First-principles data

Cu₄GeS₆Si (space group P1) by DFT-PBEsol -> mean atomic volume 17.5 Å3/atom